- AgSnCl3 in R-3: LAK (remark: doubtful: it includes the strain energy of another functional's geometry) E_f -1.1 eV atom⁻¹
- Bi4Si3O12 in I-43d, Sb substituting for Bi, 1 in 8: HSE06 unit-cell edge length a 10.36 angstrom, ⟨d⟩ from the doped site to its 3 NNs 2.016 angstrom, lattice volume change on a per-atom basis 0.031 %
- monoclinic ordered In0.625Ga0.375As in Pm, neutral Ga_In center (site 2 of 5), 32 atoms/cell: HSE06 computed largest energy gap near the Fermi level 0.506 eV, computed energy of the lowest unoccupied state relative to the highest occupied state 0.506 eV
- wurtz-stannite ZnAg2SiS4, (010) surface plane, film thickness 13.8 Å: optB88-vdW electron affinity (EA) 3.6 eV
- hexagonal BaSb in P-62m: r2SCAN unit-cell edge length a 9.320 angstrom, lattice constant c 6.976 angstrom
- Ta2NbRu3 in P4/mmm, (110) surface, 4.3 Å film: PET-MAD-S 1.6 (machine-learned potential) surface energy per unit area 2.5 J/m^2
- tetragonal PdSrSb in I4_1md, neutral V_Sb center, 30 atoms/cell: HSE06 near-Fermi-level density of states (DOS, window half-width ≈ 0.4 eV) 0.364 states/eV per atom
- rhombohedral MgSr3N in R-3m, P_N center, on 1 of 7 sublattice sites: PBEsol near-Fermi-level density of states (DOS, window half-width ≈ 0.4 eV) 0.798 states/eV per atom
- hexagonal In6Ag3Sr2 in P-62m, (10-10) surface plane, film thickness 7.3 Å: AM05 (remark: doubtful) near-Fermi-level density of states (DOS, window half-width ≈ 0.2 eV) 0.382 states/eV per atom
- monoclinic Hg2PdRb2Cl8 in C2/m, neutral Pd_Hg center, 26 atoms/cell: HSE06 computed largest energy gap near the Fermi level 3.139 eV, computed energy of the lowest unoccupied state relative to the highest occupied state 3.139 eV
- rhombohedral BiScSr2O6 in R-3: r2SCAN me* 0.62 m0
- WMoRhAl5 in P4/mmm, Si substituting for Al (next to 6 Al, 2 Mo, 2 Rh and 2 W), 1 in 20: optB86b-vdW (remark: doubtful: it includes the strain energy of another functional's geometry) substitution energy E_sub 0.1 eV